Computed values

- BaCaGa4O8 (space group Imm2), at p = 20 GPa: PBEsol calculated band gap 3.4 eV